wolframite-type ScTaO4, (010)-oriented surface, against: SiC by HSE06, as a correction to r2SCAN => ionisation energy by HSE06 8.11 eV, electron affinity by HSE06 2.28 eV
CsKWS4 (space group #62), (001)-oriented surface, against: water by HSE06, as a correction to r2SCAN+rVV10 => ionisation energy by HSE06 5.68 eV, electron affinity by HSE06 2.98 eV
Cs2CaSiTe4 (space group #121), (110)-oriented surface by HSE06, as a correction to r2SCAN+rVV10 (remark: about 2.1 eV more on a face of like energy) => ionisation energy by HSE06 3.73 eV, electron affinity by HSE06 at the most stable face 1.27 eV
Tl2Nb4O11 (space group #11), (100)-oriented surface, against: water by HSE06, as a correction to r2SCAN => ionisation energy by HSE06 6.22 eV, electron affinity by HSE06 2.88 eV
InSbO2F4 (space group #14), (001)-oriented surface by HSE06, as a correction to r2SCAN+rVV10 (remark: from the mean of two faces 0.7 eV apart) => ionisation energy by HSE06 9.83 eV, electron affinity by HSE06 at the most stable face 6.26 eV
Ta4V2Re4O29 (space group R32), (0001) surface by HSE06, as a correction to r2SCAN+rVV10 (remark: the crystal distorts in a learned potential) => ionisation energy by HSE06 10.06 eV, electron affinity by HSE06 7.69 eV
Ni5O8 (space group R-3m), (0001) surface by HSE06, as a correction to r2SCAN+U+rVV10 => ionisation energy by HSE06 6.25 eV, electron affinity by HSE06 at the most stable face 4.23 eV
BiMgSbO6 (space group P42nm), (110) surface by HSE06, as a correction to r2SCAN+rVV10 => ionisation energy by HSE06 9.09 eV, electron affinity by HSE06 7.23 eV
Li6MgTe4 (space group #166), (01-15)-oriented surface by HSE06, as a correction to r2SCAN+rVV10 => ionisation energy by HSE06 4.80 eV, electron affinity by HSE06 1.88 eV
BaCaCuGaO3Se (space group #129), (001)-oriented surface by HSE06, as a correction to r2SCAN+rVV10 => ionisation energy by HSE06 1.93 eV, electron affinity by HSE06 at the most stable face -0.01 eV
Li2Ca5(CO3)6·2H2O (space group #14), (100)-oriented surface by HSE06, as a correction to r2SCAN+rVV10 => ionisation energy by HSE06 6.87 eV, electron affinity by HSE06 at the most stable face 0.32 eV
K2SrTeI2 (space group #72), (010)-oriented surface, against: InP by HSE06, as a correction to r2SCAN+rVV10 (remark: from the mean of two faces 0.4 eV apart) => ionisation energy by HSE06 4.84 eV, electron affinity by HSE06 1.28 eV